Formula; Symmetry; System; Functional; Result
calcium monosilicide; Cmcm, no. 63; on the lattice of SrSi; PBE; "mean distance to the nearest neighbour 2.885 Å; mean distance from the Ca site to its 15 nearest neighbours 3.657 Å"
Cd₂SSe; P3m1, no. 156; +3% uniaxial strain along [0001]; PBE; "lattice constant a 4.253 Å; lattice constant c 7.216 Å; density 4.933 g/cm³; mean distance to the nearest neighbour 2.616 Å; shortest distance from Se to its first shell of neighbours 2.666 Å; longest distance from Se to its first shell of neighbours 2.719 Å"
Cu₂InAlO₄; P2/m, no. 10; -; SevenNet-0 (machine-learned potential); bulk modulus 142 GPa
Li2CuP; Cmcm; -; PET-OMat-S (machine-learned potential); energy of formation -0.54 eV/atom